We ran r²SCAN on Ni3CdGe4O8 (#6) (remark: not the ground state) and found that its magnetization M is 0.38 μB/atom.

We ran r²SCAN on MnVO3 (#161) (remark: doubtful: it relaxed to a cell whose proportions differ from the given one's by over 8%) and found that its magnetization M is 0.45 μB/atom.

When MnC2O6 (#14) ((001) biaxial strain, ε = +2.4%) is calculated with LDA, the magnetization M is 0.33 μB/atom.

We ran r²SCAN on BaCd2V2O8 (#148) and found that its magnetization M is 0.00 μB/atom.

We ran RPBE on K2OsH5Br (#107) (remark: not the ground state) and found that its magnetization M is 0.22 μB/atom.

We ran r²SCAN on maricite-type sodium manganese(II) phosphate ((100) biaxial strain, ε = -0.5%) (remark: not the ground state) and found that its magnetization M is 0.71 μB/atom.

We ran PBE+U on CdFe2B2O7 (#167) and found that its magnetization M is 0.00 μB/atom.

When MnPtCo6 (#123) ([001], [100] shear strain component = +2.25%) is calculated with PBEsol (remark: not the ground state), the magnetization M is 1.45 μB/atom.